Computed values

r2SCAN+SOC gives a Nb atom occupying a Sc lattice site in Ga2LaSc2 in I4/mmm, #139 (1-in-10 replacement) a density of states within about 0.4 eV of the Fermi level of 0.885 states/eV per atom.

PBEsol gives a P atom occupying a Cu lattice site in delafossite CuLaO2 (1-in-8 replacement) a calculated widest gap near the Fermi level of 1.268 eV and a calculated gap between filled and empty levels of 1.268 eV.

rMS-RPBEl gives the (110) surface of Rh7In3 in C2/m (7.7 Å film) (remark: doubtful: it includes the strain energy of another functional's geometry) a surface energy of 1.82 J/m².

r²SCAN gives In5Te6 in C2/m, #12 a density of states within about 0.4 eV of the Fermi level of 0.258 states/eV per atom.

r2SCAN+rVV10 predicts that CoF8Mg2Zn in P-1, #2 (remark: doubtful: it includes the strain energy of another functional's geometry) has a formation energy of -3.18 eV per atom.

TM gives Al2Mo2Ti in P4/mbm, #127 (remark: doubtful: it includes the strain energy of another functional's geometry) a formation energy of -0.24 eV per atom.

HSE06 predicts that a neutral W vacancy (site 1 of 2) in Cr2TiW2N5 in P3m1 (40-atom cell, from the pure elements) (remark: doubtful: it includes the strain energy of another functional's geometry) has a formation energy of -6.07 eV.

r²SCAN predicts that a (100)-oriented surface of Ir2NpSi2 in P4/nmm, #129 (8.2 Å thick film) (remark: not the ground state) has a magnetic moment of 0.79 μB per atom.

HSE06 predicts that the (11-20) surface of HfTi2MoN4 in P-3m1 (4.4 Å film) has a density of states within about 0.2 eV of the Fermi level of 0.387 states/eV per atom.

mBEEF predicts that a (11-20)-oriented surface of BiC3Ti4 in R-3m, #166 (7.9 Å thick film) has a calculated band gap of 0.00 eV.

rev-vdW-DF2 gives a (001)-oriented surface of AgAs2 in P21/c, #14 (7.7 Å thick film) a work function of 4.77 eV.

revTPSS gives Zr substituting for Hf (site 5 of 5) in Hf5Ti2C3N4 in R3m (20% Zr) a density of states within about 0.4 eV of the Fermi level of 0.275 states/eV per atom.

SevenNet-0 (machine-learned potential) gives Hf4SnGe in P4/mcc a lowest optical phonon at the zone centre (negative if imaginary) of 47.53 cm⁻¹.

r²SCAN gives an As atom occupying a Si lattice site (next to 2 Ir, 2 Ni, 2 Pt and 2 Si) in IrNi2PtSi4 in Pm, #6 (x_As = 12.5%) a density of states within about 0.4 eV of the Fermi level of 0.283 states/eV per atom.

HSE06 predicts that In2Ga2P3Sb in P1 has a calculated widest gap near the Fermi level of 0.477 eV and a calculated gap between filled and empty levels of 0.477 eV.

r²SCAN gives a neutral C vacancy in TiTaC in P3m1 (27-atom cell, from the pure elements) a formation energy of 2.62 eV.

SG4 predicts that Y2Zn6Ge3 in P-62m (remark: doubtful: it includes the strain energy of another functional's geometry) has a formation energy of -0.43 eV per atom.

PBEsol predicts that a (010)-oriented surface of C3Cr2Y2 in C2/m, #12 (8.4 Å thick film) has a work function of 3.62 eV.

r²SCAN gives Al3Cu2Ta3 in P3m1, #156 a density of states within about 0.2 eV of the Fermi level of 0.382 states/eV per atom.

rVV10 gives a sheet of Cu2CrS4 in P-42m (3 layers) an ionization energy of 5.53 eV.

HISS predicts that a sheet of Hf3PtS8 has an electron affinity of 4.87 eV.

MACE-MPA-0 (machine-learned potential) gives V substituting for Ag in alpha′-Ag3In in Pm-3m (1 in 24) a substitution energy of 1.17 eV.

LDA gives a (110)-oriented surface of C3N2Zr6 in C2/m, #12 (14.1 Å thick film) a density of states within about 0.2 eV of the Fermi level of 0.444 states/eV per atom.

HSE12 predicts that a sheet of SnTeS4 in C2/m (3 layers) has an electron affinity of 4.81 eV.